Simulation summary

With r2SCAN, we obtain for trigonal lithium metaniobate an electronic dielectric permittivity ε_el (r2SCAN meta-GGA) of 4.90. Experiment gives LiNbO3 (R3c) an electronic permittivity of 4.5 (single crystal, at 1060 nm, square of refractive index at 1.06 um).
With r2SCAN, we obtain for monoclinic KBi₂CuS₄ (space group #12) an electronic dielectric permittivity ε_el (r2SCAN meta-GGA) of 8.39.
Calculations on LuOI (space group P4/nmm) with r2SCAN yield an electronic dielectric permittivity ε_el (r2SCAN meta-GGA) of 4.59.
Calculations on rhombohedral LiSmSe₂ (space group #166) with r2SCAN yield an electronic dielectric permittivity ε_el (r2SCAN meta-GGA) of 6.31.